| Crystal | Symmetry | Method | Volume [Å³/atom] |
|---|---|---|---|
| BaPdCd2 | Cmcm | r2SCAN meta-GGA | 26.6 |